Calculated properties

[LDA] ordered Hf0.5Zr0.5SiO4 in C222, ε_[100] = +1%, uniaxial: calculated band gap = 3.67 eV
[PBE0@PBE] ZnSnTe2, ultrathin sheet: calculated band gap = 2.41 eV